Computed values

crystal, symmetry, system, functional, remark, E_bind for the most energetically favourable geometry found (positive if bound) [eV]
copper, No. 225, "Rh-F complex formed by replacing two Cu atoms with one Rh and one F, 108-site supercell", PBEsol on rescaled r2SCAN geometries, the same calculation in r2SCAN missed its lab check on indium's pairs in Cu and Ag, 0.013